Calculated properties

According to DFT (r2SCAN), an In atom (bonded to 5 O; 2.87 Å from the defect) at interstitial H (charge +1; as a hydroxyl; nearest metals In at 2.6 Å, In at 2.7 Å, In at 2.8 Å, In at 2.9 Å and In at 3.0 Å) in amorphous In-Zn oxide (In:Zn = 5:1) (remark: such values missed their lab check, which had only other elements; a learned potential made the glass) has a quadrupole coupling C_Q of ¹¹⁵In of -244 MHz and a field-gradient asymmetry η of 0.37.

At the LAK on r2SCAN+rVV10 geometries level, MoS2 (2H polytype, P63/mmc) containing 7.7×10²⁰ Fe atoms per cm³ on 4.17% of its Mo lattice sites (bulk layered crystal, periodic array of neutral dopants, at the undoped r2SCAN+rVV10 lattice, site symmetry mm2, no spin-orbit coupling) (remark: not checked against measurements; another form is close in energy, and other methods may prefer it) shows an energy of the conduction valley at K relative to the band edge (undoped host) of 0.040 eV and a change on doping in the energy of the conduction valley at K relative to the band edge of -0.034 eV.

At the DFT (r2SCAN) level, Sn replacing In in InAl3As4 (P-43m) (an ordered alloy) shows a Bader charge of the Sn atom (defect charge +1) of 0.86 e and a Bader charge of the Sn atom (defect charge 0) of 0.74 e.

At the r2SCAN+rVV10 level, the reaction Ca-O + NH3 → Ca-NH2 + H-O of one molecule with one Ca-O bond in CaMgSi2O6 (amorphous) (at one 2.44 Å bond picked as typical, with the attacked Ca bonded to 5 O, and the leaving O to 1 Si, 1 Mg and 2 Ca at angles of 90°, 95° and 123° to the bond, in the product) (remark: a learned potential made the glass; other bonds change too) shows a Bader charge of the attacked Ca of 1.65 e, a Bader charge of the leaving O of -1.55 e, a Bader charge of the molecule's N of -1.51 e and a Bader charge of the transferred H of 0.64 e.

According to hybrid DFT (HSE06), a substitutional Hg impurity in germanium (at the measured lattice, charge -1, spin 1/2, about Cs symmetry, nucleus: Ge with 4 Ge at 2.43 to 2.46 Å, 6.26 Å from the atom with the most spin) (remark: probably depends on the cell's size; sensitive to the k-mesh; the isotropic part lacks core polarization) has an isotropic ⁷³Ge hyperfine coupling a of -2.92 MHz and an axial ⁷³Ge hyperfine coupling b (A∥ = a + 2b) of -1.08 MHz.

According to DFT (r2SCAN), W replacing Pd in palladium silicide (P-62m) (the lowest of the inequivalent sites) has a Bader charge of W of 0.65 e, a magnetic moment of W of 0 μB, a relaxation volume of 1.5 Å³, a shortest W-Si distance of 2.61 Å and a shortest W-Pd distance of 2.81 Å.

According to binary-encounter-Bethe (BEB) theory on G0W0 levels//ωB97X-D3(BJ), gaseous GaH(NMe2)2 (name: bis(dimethylamido)hydridogallium) (remark: not checked against measurements) has an electron energy at the peak of the ionization cross section of 74 eV.

At the r2SCAN+rVV10 level, a gain peak (mostly the antisymmetric C-H stretch of CH3 bonded to C; the higher in wavenumber of 2 such) in the infrared difference spectrum (after less before, reacting groups only, field normal to the surface, 20 cm-1 line width) of the step ZnEt2 → ZnEt* + Et* on bare Ir(111) (1.0 nm² cell) (remark: not checked against measurements; noisy force constants; the product may have lower forms) shows an infrared intensity gained (per cell, as that of one line of the same height) of 15 km/mol.

At the one-shot HSE06 on r2SCAN+rVV10 orbitals and geometries level, a substrate-free GeO2 film (tetragonal rutile, P42/mnm) with (001) orientation and 10 layers of cations (2×2 cell, with 4 H2O taken up on each face per 78 Å² cell) (remark: not checked against measurements; sensitive to the arrangement of H; the k-mesh can miss a band edge) shows an ionisation energy (mean of both faces) of 7.36 eV, an electron affinity (mean of both faces) of 3.40 eV and a theoretical band gap (counting any surface states) of 3.95 eV.

At the hybrid DFT (HSE06) level, polar orthorhombic (Pca21) Hf0.5Zr0.5O2 with Ba on 6.25% of the cation sites and W on 6.25% of the cation sites (stress-free, one quasi-random Hf14Zr14Ba2W2O64 cell, single domain, axis 1 the long one and 3 along the polarization as counted from fluorite) (remark: not checked against measurements) shows a piezoelectric constant d33,f of a clamped film (along c) of -6.65 pm/V.

According to PBEsol on HSE06 geometries, a pair made of F replacing O and Al replacing Hf in HZO (Pc) (polar orthorhombic phase, Hf and Zr in alternate (001) planes, charge +1, spin 1/2, on the O site with 2 Hf and 1 Zr at a mean 2.11 Å, about C1 symmetry, nucleus: Al with 5 O at 1.84 to 1.96 Å, part of the defect, 1.96 Å from the atom with the most spin) (remark: a lower, rearranged state exists; the isotropic part lacks core polarization) has an isotropic ²⁷Al hyperfine coupling a of -22.8 MHz and an axial ²⁷Al hyperfine coupling b (A∥ = a + 2b) of 0.69 MHz.

At the ωB97X-D3(BJ) level, the transition state of the gas-phase abstraction Rh(EtCp)(CO)2 + CH3 → Rh(cyclo[C(CHCH3)CHCHCHCH])(CO)2 + CH4 (doublet path) shows a C-H distance (breaking bond) of 1.27 Å, a C-H Mayer bond order (breaking bond) of 0.56, a C-H distance (forming bond) of 1.43 Å and a C-H Mayer bond order (forming bond) of 0.48.

At the DFT (r2SCAN) level, rock salt AlN with Si on 2.08% of the cation sites and C on 2.08% of the anion sites (stress-free, one quasi-random Al47SiCN47 cell) (remark: not checked against measurements) shows a lattice constant a of 4.040 Å.

At the LDA on r2SCAN+rVV10 geometries level, a polar orthorhombic Hf0.5Zr0.5O2(111) thin film (space group Pca2_1) with rhodium (111) top and bottom electrodes shorted together (6 cation planes thick, ordered alloy, fcc Rh strained to fit the film, abrupt single-domain model, polarization counted from cubic fluorite, with 1/2 O removed and 1/2 N added for each outermost cation at its top interface, polarized toward the top interface) (remark: not checked against measurements; includes any change in the interface's reconstruction) shows an energy change from the stoichiometric interface (relative to O2 and N2 at 0 K, uncorrected) of 2.19 eV per O replaced.

At the HSE06 + one-dimensional multiphonon theory level, interstitial H in cubic BAs (F-43m) (net spin 1 μB at charge 0 and 0 μB at charge -1, in a metastable form at charge -1) (remark: such values missed their lab check badly, and real capture can be far faster) shows a direct multiphonon capture cross-section at 300 K (electron capture at charge 0) of 1.5e-15 cm², a direct multiphonon capture cross-section at 150 K (electron capture at charge 0) of 7.8e-16 cm², a direct multiphonon capture cross-section at 450 K (electron capture at charge 0) of 2.2e-15 cm², a direct multiphonon capture coefficient at 300 K (electron capture at charge 0) of 3e-08 cm³/s and an activation energy of the capture cross-section near 300 K (electron capture at charge 0) of 0.03 eV.

At the LDA on r2SCAN+rVV10 geometries level, a shorted capacitor of tetragonal (P4mm) PbZr0.5Ti0.5O3 (001) between Ru(0001) electrodes (11 cation planes thick, ending in PbO, ordered alloy, hcp Ru strained to fit the film, single domain) (remark: the same calculation in HSE06 missed its lab check; an interface reacted) shows an electron barrier (interface that the polarization points away from) of 0.60 eV, an electron barrier (interface that the polarization points toward) of 1.16 eV, a hole barrier (interface that the polarization points away from) of 1.73 eV and a hole barrier (interface that the polarization points toward) of 1.17 eV.

According to HISS, a pair made of a N interstitial defect and S replacing C in 4H-silicon carbide (on the hexagonal site of C, net spin 0 μB at charge +1 and 1 μB at charge 0, in a metastable form at charge 0) (remark: one charge is never the lowest (negative U); from an extrapolated curve; such barriers missed their lab check, and real ones can be far lower) has a classical capture barrier from the configuration-coordinate curves (electron capture at charge +1) of 0.02 eV and a Marcus capture barrier (electron capture at charge +1) of 0.04 eV.

According to DFT (r2SCAN), an In atom (bonded to 5 O; 3.34 Å from the defect) at an O vacancy holding one H (charge +1; as H on metal; the missing O was bonded to 3 In; nearest metals In at 1.7 Å, In at 2.0 Å, In at 3.3 Å, Zn at 3.5 Å and In at 3.6 Å) in amorphous In-Zn-O with In:Zn = 2:1 (remark: such values missed their lab check, which had only other elements; a learned potential made the glass; includes a lasting rearrangement of the glass) has a quadrupole coupling C_Q of ¹¹⁵In of -214 MHz and a field-gradient asymmetry η of 0.30.

At the LAK with a full core hole on r2SCAN geometries level, an O atom (neighbours In at 2.02 Å (which has 4 O), In at 2.08 Å (6 O), In at 2.18 Å (6 O)) in amorphous In-Ga-Zn-O (In:Ga:Zn = 2:3:1) (defect-free, quenched sample 4, 1 eV broadening, energy scale calibrated to ZnO's measured peak) (remark: not checked against measurements; a learned potential made the glass) shows a peak cross-section of the O K-edge absorption (1st of 4 peaks) of 1.02 Mb, a peak cross-section of the O K-edge absorption (2nd of 4 peaks) of 0.71 Mb, a peak cross-section of the O K-edge absorption (3rd of 4 peaks) of 0.49 Mb and a peak cross-section of the O K-edge absorption (4th of 4 peaks) of 0.49 Mb.

At the HSE06 on r2SCAN geometries level, an O atom (bonded to 3 In; 3.10 Å from the defect) at interstitial H (charge +1; as a hydroxyl; nearest metals In at 2.8 Å, Zn at 2.8 Å, In at 2.9 Å, Ga at 3.4 Å and In at 3.7 Å) in amorphous In-Ga-Zn-O (In:Ga:Zn = 10:1:1) (remark: such values missed their lab check; a learned potential made the glass; includes a lasting rearrangement of the glass; the sign means little, as η is near 1) shows a quadrupole coupling C_Q of ¹⁷O of 5.10 MHz.

According to rev-vdW-DF2, the elementary step SiH3Cl* → SiH2Cl* + H* on the Si termination of NiSi2(111) at 15.6 nm⁻² Ni precoverage (1.15 nm² cell) (remark: not checked against measurements) has a reaction energy (each species adsorbed separately) of -0.03 eV.

At the r2SCAN+rVV10 level, a surface Cu atom (bonded to 9 Cu, and to Al of the adsorbate; 0.1 Å below the adsorbate-free surface's top heavy atom) beside intact adsorbed Al(OMe)3 on bare Cu(111) (coverage 1.14 per nm²) shows a shortest bond length Cu-Cu of 2.44 Å, a longest bond length Cu-Cu of 2.59 Å and a bond length Cu-Al (to the adsorbate) of 2.46 Å.

According to DFT (r2SCAN), vacancy-assisted Sc migration in titanium diboride (P6/mmm) (on Ti's site, paired with a vacancy of Ti, rich limits set by the pure elements or spontaneous vacancies, ignoring other compounds) (remark: this method missed its lab check; may not be converged with the cell's size; diffusion in real samples may be far faster) has an activation energy of diffusion with equilibrium vacancies (Ti-rich) of 11.35 eV and an activation energy of diffusion with equilibrium vacancies (B-rich) of 7.99 eV.

At the DFT (r2SCAN) level, As on N's site next to B on Ga's site in wurtzite GaN (P63mc) (charge +2) shows a Bader charge of Ga (mean over 2 atoms 3.2 Å from the defect's centre) of 1.62 e, a Bader charge of N (one atom 3.2 Å from the defect's centre) of -1.60 e, a Bader charge of Ga (one atom 3.5 Å from the defect's centre) of 1.62 e, a Bader charge of N (one atom 3.6 Å from the defect's centre) of -1.60 e, a Bader charge of Ga (one atom 3.6 Å from the defect's centre) of 1.62 e and a Bader charge of Ga (one atom 3.8 Å from the defect's centre) of 1.62 e.

At the r2SCAN+rVV10//rev-vdW-DF2 level, *NH3 + *Br → *NH2 + *HBr on ScSi(010) (Sc/Si-terminated, cell axes c < a < b) (remark: not checked against measurements) shows a reaction energy (each species adsorbed separately) of 2.02 eV.

At the r2SCAN+rVV10 level, rutile-type TiO2 with 1 substitutional Y on the Ti sublattice and 1 interstitial Li per 16-formula-unit cell (lowest arrangement found, stress-free, space group P1, the ideal rutile cell's axes a ≤ b) (remark: not checked against measurements; the rutile cell can't hold a distortion that may lower it) shows a lattice constant a of 4.613 Å, a lattice constant b of 4.663 Å, a lattice constant c of 2.983 Å, a volume per formula unit of 32.08 Å³ and a largest deviation of a cell angle from 90° of 0.5 degrees.

At the HSE06 (relaxed in HSE06) level, substitutional F on the O site in amorphous Ga-Zn-O (Ga:Zn = 5:1) (at an O site originally bonded to Ga at 1.81 Å, Ga at 1.84 Å, Zn at 2.08 Å) (remark: a learned potential made the glass; not checked against measurements; one site in one model) shows a Fermi level, counted upwards from the conduction band minimum, at which the ion takes two electrons and parts into a neutral O vacancy and a distant ion (charge +1) of -0.35 eV.

According to HSE06 on r2SCAN geometries, H-free amorphous silicon oxycarbide (9% C) with one extra Rh atom (mean over cells' lowest sites) (remark: not checked against measurements; the glass is a bond-switching model; inside a band) has a transition level above valence band (+3/+2) of -0.07 eV.

At the PBEsol on rescaled r2SCAN geometries level, an added sulfur atom in amorphous W2N (in one cell, at the most stable site, with nearby atoms W 2.35, W 2.37, W 2.47, W 2.49, W 2.53, N 2.62, N 2.66 Å away, without zero-point energy) (remark: not checked against measurements; a site's energy may be too low, if the glass itself settled; a cell of the glass isn't fully settled; a most stable site has a host atom moved to another place, and a lower one may have been missed; a learned potential made the glass) shows a solution energy at the most stable site (per atom, from triplet S2 gas) of -2.07 eV.

According to PBEsol ΔSCF on r2SCAN+rVV10 geometries, a surface Ru atom (bonded to 9 Ru, and to N of the adsorbate; 0.2 Å above the adsorbate-free surface's top heavy atom) beside intact adsorbed Hf(NEt2)4 on uncovered (0001) face of ruthenium (coverage 0.63 per nm²) (remark: its lab check passed, but had no case like this) has a core-level Ru 3d5/2 binding energy (from the Fermi level, calibrated to one measured line) of 279.79 eV and a core-level Ru 3d5/2 binding-energy shift (relative to the substrate's own line) of -0.20 eV.

At the r2SCAN+rVV10//rev-vdW-DF2 level, Si3H8(ads) → SiH3SiH2SiH2(ads) + H(ads) on Si-terminated tetragonal MoSi2(112), C6H6-precovered at 1.8 nm⁻² (1.65 nm² cell) (remark: the same calculation in rev-vdW-DF2 missed its lab check on clean surfaces' barriers; an adsorbed state may be short-lived) shows a reverse activation barrier from the separately adsorbed products of 1.49 eV.

At the harmonic transition-state theory on r2SCAN+rVV10//rev-vdW-DF2 level, H2O(ads) → OH(ads) + H(ads) over O-precovered (13.4 per nm²) Ru/Si-terminated RuSi(110) of the CsCl type (0.97 nm² cell) (remark: the same calculation in rev-vdW-DF2 missed its lab check on clean surfaces' barriers; the layer has a lower arrangement that the search missed; the surface itself rearranges; the layer rearranges into a higher form than its reference, and a lower one may exist; may include a further rebuilding of the surface; any barrier to entering the layer is left out) shows a log10 of the reaction probability per collision from the gas (300 °C, if the layer doesn't block it) of -2.9.